First-principles data

- GaNi2CoY4 [Pmm2, orthorhombic]: WC DOS near EF (about ±0.4 eV) 0.869 states/eV per atom
- CuNiY [Pmma, orthorhombic]: PBEsol DOS near EF (about ±0.4 eV) 0.697 states/eV per atom
- InPdCa4 [C2/c, monoclinic]: vdW-DF2 DOS near EF (about ±0.4 eV) 0.704 states/eV per atom
- In3Rh4Mg [I4/mmm, tetragonal]: HSE06 DOS near EF (about ±0.4 eV) 0.157 states/eV per atom, G_VRH 85.87 GPa, Young's modulus (Voigt–Reuss–Hill average) 219.2 GPa, elastic stiffness constant C11 284.2 GPa, elastic stiffness constant C12 91.32 GPa, elastic stiffness constant C13 114.5 GPa
- Zn9Cu2Ca [P6/mmm, hexagonal]: PBEsol DOS near EF (about ±0.4 eV) 0.257 states/eV per atom
- NbPtGe [Pnma]: mBEEF DOS near EF (about ±0.4 eV) 0.559 states/eV per atom
- V3Ti3Zr2N4 [Pm, monoclinic], S_N defect (next to 2 Ti and 4 V), 1 of 8 replaced: vdW-DF3-opt1 DOS near EF (about ±0.4 eV) 0.693 states/eV per atom
- Sn3AlZn4Sr2 [P-4m2, tetragonal]: HSE06 (remark: doubtful) DOS near EF (about ±0.4 eV) 0.167 states/eV per atom
- Nb3Ta2Zr [P4/mmm, tetragonal], neutral V_Zr defect, 24 atoms per supercell: HSE06 DOS near EF (about ±0.4 eV) 1.127 states/eV per atom
- Al3AgY3Ge2 [P31m, trigonal], neutral V_Ge defect, 27 atoms per supercell: HSE06 DOS near EF (about ±0.4 eV) 0.353 states/eV per atom
- Al2Pt3La [P6/mmm, hexagonal], neutral V_Al defect, 36 atoms per supercell: HSE06 DOS near EF (about ±0.4 eV) 0.313 states/eV per atom
- B2 CoAl [Pm-3m], B substituting for Al, 12.5% B: v2-sregTM (remark: doubtful: the k-mesh, or the interpolation on it, may be too coarse) DOS near EF (about ±0.4 eV) 0.476 states/eV per atom
- Fe4La4Si3Ge5 [Cm, monoclinic]: BEEF-vdW DOS near EF (about ±0.4 eV) 0.606 states/eV per atom
- Ca2RuZn3 [R-3m], Sr substituting for Ca, 1 in 8: PBEsol DOS near EF (about ±0.4 eV) 0.521 states/eV per atom
- Cu4Y3Si2Ge2 [Cm, monoclinic]: r2SCAN DOS near EF (about ±0.4 eV) 0.219 states/eV per atom, ΔH_mix relative to Y3Cu4Si4 (Immm) and Y3Cu4Ge4 (Immm) 0.639 meV atom⁻¹
- Pt2ZrS3Se3 [P3m1, trigonal], Te_Se defect (site 2 of 3), 1 of 12 replaced: rVV10 DOS near EF (about ±0.4 eV) 0.142 states/eV per atom